Computed values

| Crystal | Theory | Remark | Result |
|---|---|---|---|
| BeF$_{2}$(10$\bar{1}$0) on a NiWO$_{4}$(010) substrate | r²SCAN+rVV10 | - | ideal work of separation 1.27 J m-2; shortest interfacial contact distance 1.67 angstrom; interfacial dipole energy 3.06 eV |
| BaO(100) on a MgTi$_{2}$O$_{5}$(001) substrate | r²SCAN+rVV10 | - | ideal work of separation 1.21 J m-2; shortest interfacial contact distance 1.84 angstrom; interfacial dipole energy -2.83 eV |
| P21/m HfTe3(001) on P4/nmm WO3(001) | r²SCAN+rVV10 | this method failed a lab check: work of separation | ideal work of separation 0.320 J m-2 |
| NiAl(110) on a monoclinic Ga$_{2}$O$_{3}$(100) substrate | r²SCAN+rVV10 | this method failed a lab check: work of separation | ideal work of separation 0.996 J m-2 |
| Pm-3m TlCl(100) on P4/nmm WO3(001) | r²SCAN+rVV10 | - | ideal work of separation 0.299 J m-2; shortest interfacial contact distance 3.33 angstrom; interfacial dipole energy -1.42 eV |
| PbI$_{2}$(0001) [4H polytype] on a CdTe(111)B substrate | r²SCAN+rVV10 | - | ideal work of separation 0.267 J m-2; shortest interfacial contact distance 3.41 angstrom; interfacial dipole energy -0.461 eV |
| R-3m BaSiF6(10-10) on P2/c ScTaO4(010) | r²SCAN+rVV10 | - | ideal work of separation 0.681 J m-2; shortest interfacial contact distance 2.24 angstrom; interfacial dipole energy -0.181 eV |
| tetragonal ZrO$_{2}$(101) on a CaMg$_{2}$As$_{2}$(0001) substrate | r²SCAN+rVV10 | - | ideal work of separation 1.18 J m-2; shortest interfacial contact distance 1.96 angstrom; interfacial dipole energy 0.401 eV |